compound; symmetry; system; functional; remark; result
CoPt2; C2/m; (001) surface; RPBE; on the second side of (001), next to Pt; "barrier to splitting gaseous H2 in RPBE 0.36 eV; transition-state energy for splitting H2 in RPBE 0.36 eV; energy of H2's fragments side by side in RPBE -0.05 eV"
Pd₆AsS; Pmc2₁; (001) slab; RPBE; on the second side of (001), next to Pd; "barrier to splitting gaseous H2 in RPBE 0.30 eV; barrier to splitting adsorbed H2 in RPBE 0.49 eV; transition-state energy for splitting H2 in RPBE 0.30 eV; energy of H2's fragments side by side in RPBE 0.01 eV"
MgMn4N5; I4/m; (001) surface; RPBE; on (001), next to Mn and N; "barrier to splitting gaseous H2 in RPBE 0.97 eV; transition-state energy for splitting H2 in RPBE 0.97 eV; energy of H2's fragments side by side in RPBE 0.24 eV"
Ni₂Pt₃Au₂; I4/mmm; (001) slab; RPBE; on (001), next to Au; "barrier to splitting gaseous H2 in RPBE 0.95 eV; transition-state energy for splitting H2 in RPBE 0.95 eV; energy of H2's fragments side by side in RPBE 0.42 eV"
orthorhombic nickel germanide; Pnma; (011) slab; RPBE; on (011), next to Ni; "barrier to splitting gaseous H2 in RPBE 0.57 eV; transition-state energy for splitting H2 in RPBE 0.57 eV; energy of H2's fragments side by side in RPBE 0.16 eV"
chalcopyrite copper indium sulfide; -; (110) slab; RPBE; on (110), next to In and S; "barrier to splitting gaseous H2 in RPBE 0.94 eV; transition-state energy for splitting H2 in RPBE 0.94 eV; energy of H2's fragments side by side in RPBE 0.04 eV"
V₈GeSi₉As₆; P4mm; (001) slab; RPBE; on the GeSiAs2 side of (001), next to V; "barrier to splitting gaseous H2 in RPBE 0.74 eV; transition-state energy for splitting H2 in RPBE 0.74 eV"
Ni5Zn2B2As; P4/mbm; (110) surface; RPBE; on (110), next to Ni; "barrier to splitting gaseous H2 in RPBE 0.58 eV; transition-state energy for splitting H2 in RPBE 0.58 eV"
IrSiTe; Pbca; (001) slab; RPBE; on (001), nearest to Ir; "barrier to splitting gaseous H2 in RPBE 0.19 eV; transition-state energy for splitting H2 in RPBE 0.19 eV"
Ni₂GeSi; Pmn2₁; (101) slab; RPBE; on the Ge side of (101), next to Ni; "barrier to splitting gaseous H2 in RPBE 0.59 eV; transition-state energy for splitting H2 in RPBE 0.59 eV; energy of H2's fragments side by side in RPBE 0.16 eV"
CaPd₂Si₂; I4/mmm; (112) slab; RPBE; on (112), next to Pd; "barrier to splitting gaseous H2 in RPBE 0.67 eV; transition-state energy for splitting H2 in RPBE 0.67 eV; energy of H2's fragments side by side in RPBE 0.50 eV"
ScTi3C3N; P4/nmm; (001) surface; RPBE; on (001), next to N and Sc; "barrier to splitting gaseous H2 in RPBE 0.86 eV; transition-state energy for splitting H2 in RPBE 0.86 eV; energy of H2's fragments side by side in RPBE 0.82 eV"